DFT results

HSE06 run on interstitial H near the interface of orthorhombic Hf0.5Zr0.5O2(100) on amorphous SiO2, 1.8 Å into the amorphous SiO2 from interface 1, bonded to 1 O at charge +1, bonded to 1 Si at charge -1 (remark: one site in one model; a metastable level; the H stays a proton, with its electrons on the stack's own atoms; its depth differs with its charge; this method missed its lab check; includes rebonding) finished: vertical 0→-1 CTL above the VBM of o-Hf0.5Zr0.5O2 = 5.78 eV, relaxation energy after the vertical transition from charge 0 to -1 = 3.10 eV, configuration-coordinate difference ΔQ between the 0 and -1 charge states = 9.6 amu^½ Å